First-principles data

bare Ir(111), surface Ir atom (bonded to 9 Ir, and to C and Co of the adsorbate; 0.2 Å above the adsorbate-free surface's top heavy atom; one of 2 alike) beside the adsorbed product of the step CoCp(CO)2 → Co(C5H5)(CO)* + CO*, coverage 0.98 per nm² | r2SCAN on r2SCAN+rVV10 geometries (remark: the product may have lower forms) | ground-state QTAIM charge of Ir: -0.01 e | net Bader charge of the core-ionized iridium atom, core-hole charge included: -0.16 e | highest minus lowest initial-state Ir 4f7/2 core-level shift (CLS) among like atoms: 0.31 eV